First-principles data

Calculations on Nb3TiSi2Sn2 (P-6m2) with PBEsol yield a density of states within about 0.4 eV of the Fermi level of 0.520 states/eV per atom, a shear modulus (Hill average) of 55.20 GPa, a Young's modulus (Hill average) of 145.3 GPa, a highest zone-centre vibration of the computed cell of 428.9 cm⁻¹, an energy relative to the P3m1 order of 0.132 meV/atom and a Poisson's ratio (Hill average) of 0.317.
Calculations on Ti2TaNbCo4Al4 (Cm) (+1.5% biaxial strain in the (001) plane) with r2SCAN yield a density of states within about 0.4 eV of the Fermi level of 0.691 states/eV per atom, an energy relative to the unstrained cell of 5.328 meV/atom and a mean in-plane stress, positive in tension of 4.003 GPa.
Calculations on MgCd2Y3Au2Ag (Amm2) (Amm2 ordering, 33% unlike pairs) with TM yield a density of states within about 0.4 eV of the Fermi level of 0.680 states/eV per atom.
With r2SCAN+D3(BJ), we obtain for Ta5S8 (tantalum sulfide) (C2/m) (pressure: 6 GPa) a density of states within about 0.4 eV of the Fermi level of 0.297 states/eV per atom.
Calculations on the Co-Ga-Al compound Co3GaAl2 (I4/mmm) (I4/mmm ordering, 67% unlike pairs) with WC yield a density of states within about 0.4 eV of the Fermi level of 0.542 states/eV per atom.
Calculations on Sb3AsTe3 (R-3m) with r2SCAN+rVV10 (remark: doubtful) yield a density of states within about 0.4 eV of the Fermi level of 0.208 states/eV per atom.
With LDA (VWN), we obtain for AgAlTe2 (silver aluminum telluride) (Amm2) a density of states within about 0.4 eV of the Fermi level of 0.189 states/eV per atom.
Calculations on the Ti-Ag-Al compound TiAg6Al5 (Cmmm) (+1.5% (001) biaxial strain) with PBEsol yield a density of states within about 0.4 eV of the Fermi level of 0.443 states/eV per atom, an energy relative to the unstrained cell of 0.314 meV/atom and a mean in-plane stress, positive in tension of 0.307 GPa.